{"compound": "PH3 adsorbed on Al/Cu-terminated η2-CuAl(001) (axes b < c < a)", "method": "detailed balance with unit sticking on rev-vdW-DF2", "remark": "this method missed its lab check on binding energies", "log10 of the desorption rate constant in s⁻¹ at 200 °C": 8.7, "log10 of the desorption rate constant in s⁻¹ at 300 °C": 9.7, "log10 of the desorption rate constant in s⁻¹ at 400 °C": 10.5}